crystal & symmetry & functional & remark & result & observed \\
\hline
AgPdP & F$\bar{4}$3m & r²SCAN & - & ρ 8.102 g/cc; avg. NN distance r$_{NN}$ 2.537 Å; lattice parameter a 5.858 Å; average of the 4 shortest interatomic distances from the Ag site 2.537 Å & - \\
InAl2Ga4P4Sb3 & Cm & HSE & - & ρ 4.546 g/cc; avg. NN distance r$_{NN}$ 2.443 Å; lattice parameter a 13.67 Å; length of lattice vector b 4.097 Å; c-axis lattice parameter 12.27 Å; interaxial angle β in the conventional cell 95.47 degrees & - \\
ordered MoGe$_{0.5}$Si$_{1.5}$ & C2 & r²SCAN & - & ρ 7.021 g/cc; avg. NN distance r$_{NN}$ 2.562 Å; lattice parameter a 4.630 Å; length of lattice vector b 8.128 Å; c-axis lattice parameter 4.953 Å; interaxial angle β in the conventional cell 117.7 degrees & - \\
Ga$_2$O$_3$ & Pnma & r²SCAN & doubtful: the cells may differ in a second way, such as a distortion that only some of them made, so their differences needn't come from the stated change & ρ 5.374 g/cc; c-axis lattice parameter 14.31 Å & Ga2O3 (corundum, R-3c): density 6.44 g/cm³ (calculated from unit cell) \\